PdCu2Sn2 (P-6m2), Zn substituting for Pd, 1 in 6 by r2SCAN -> D(E) averaged from about 0.4 eV below to about 0.4 eV above EF 0.321 states/eV per atom